Formula & Space group & System & Functional & Remark & Result \\
\hline
tetragonal MgAs2 & I4_122 & - & r2SCAN meta-GGA & - & net moment 0.00 μB per atom \\
tetragonal Mg3MnTe4 & P-4m2 & neutral manganese vacancy (V_Mn) & r²SCAN+rVV10 & - & change of the net moment by a vacancy 3 μB \\
W2NiP3 & C2/m & - & r2SCAN meta-GGA & - & shear modulus 113 GPa; Young's modulus 288 GPa \\
Mn2Fe3W(PO4)6 & R3 & - & r²SCAN+U & - & energy of formation -2.29 eV per atom \\
Bi2SbTe & R-3m & neutral Te vacancy, Te-rich & r²SCAN+rVV10 & - & defect formation energy 0.30 eV \\
monoclinic Y5ZrN4 & C2/m & - & r2SCAN meta-GGA & - & net moment 0.00 μB per atom \\
orthorhombic Nb6Si5 & Ibam & (110) facet & r2SCAN meta-GGA & - & surface energy 2.11 J/m² \\
triclinic AuGa24B7N32 & P1 & - & r2SCAN meta-GGA & - & energy of formation -0.53 eV per atom \\
rhombohedral NbGa31Sb8As24 & R3m & - & r²SCAN+rVV10 & - & density 5.42 g/cm³; energy above competing phases 68 meV/atom; cohesive energy 3.40 eV/atom; states at Fermi level 0.00 per eV per atom \\
Ho5Sb3 & P63/mcm & - & r2SCAN meta-GGA & - & density 9.22 g/cm³; states at Fermi level 0.67 per eV per atom \\
monoclinic Gd2SCl4 & C2/c & - & HSE06 hybrid DFT & - & calculated least direct gap 4.68 eV \\
monoclinic Rb3SmF6 & P2_1/c & - & r²SCAN+rVV10 & 4f moments left out & net moment 0.00 μB per atom \\
Y12Pd5In & Immm & (101) surface & r2SCAN meta-GGA & - & work function 3.57 eV \\
monoclinic Rb2KYF6 & - & - & r2SCAN meta-GGA & - & calculated least direct gap 7.38 eV \\
monoclinic Zr2Ta3Si4 & P2_1/c & (30-2) facet & r2SCAN meta-GGA & - & work function 4.12 eV \\
Hg3ZnS4 & P-43m & - & r²SCAN+rVV10 & - & net moment 0.00 μB per atom \\
triclinic RhZr7Ge8O32 & P1 & - & r2SCAN meta-GGA & - & bulk modulus 210 GPa \\
YTiP & P4/nmm & - & r²SCAN+rVV10 & - & net moment 0.18 μB per atom \\
monoclinic Ti3Ta2C4 & C2/m & - & r2SCAN meta-GGA & - & volume 11.6 Å³ per atom \\
monoclinic CaMg15Te8S8 & C2 & - & HSEsol & - & volume 27.6 Å³ per atom \\
rhombohedral Sc4PdPt2 & R-3m & - & r2SCAN meta-GGA & - & net moment 0.00 μB per atom \\
rhombohedral Ba3Ta2O8 & R-3m & - & a search for hops corrected in HSE06 (with a learned potential, which alone relaxed some or all structures) & - & migration barrier for interstitial Cu along the easiest path, by HSE06 0.391 eV \\
orthorhombic BaIrIn2 & Cmcm & - & r2SCAN meta-GGA & - & energy of formation -0.50 eV per atom \\
triclinic CuGe12Si16P3 & P1 & (001) facet & r2SCAN meta-GGA & - & surface energy 1.06 J/m² \\
rhombohedral CaMn(CO3)2 & R-3 & (10-14) facet & r²SCAN+rVV10 & - & semilocal electron affinity 1.69 eV; semilocal ionisation energy 5.17 eV \\
hexagonal BaGe3O4 & P-62c & - & DD-r²SCANH with spin-orbit coupling & - & excess of the least direct gap over the band gap by DD-r2SCANH 0.00 eV \\
orthorhombic Ba3Au4Ge4 & Immm & - & r2SCAN meta-GGA & - & net moment 0.00 μB per atom \\
monoclinic Sr4Ru4O11 & Pm & - & r2SCAN meta-GGA & - & largest atomic moment 1.30 μB; magnetisation 0.39 T; size of the spin polarisation at Fermi level 95 %; lead of parallel spins over the best other order 16 meV per magnetic atom \\
orthorhombic Ga2AlN3 & Imm2 & (010) facet & r²SCAN+rVV10 & - & ionization potential 6.08 eV \\
cubic Ti3AlC4 & Pm-3m & iron interstitial (Fe_i) & r2SCAN meta-GGA & with the framework broken & binding energy of one added Fe atom -1.95 eV \\
triclinic Ag16In15OsTe24Se8 & P1 & - & r²SCAN+rVV10 & the magnetic order is undecided & largest atomic moment 0.40 μB; magnetisation 0.01 T; lead of parallel spins over the best other order -1 meV per magnetic atom \\
Lu8Bi7O28(AsO4) & C2 & - & r²SCANh & - & energy of formation -2.20 eV per atom \\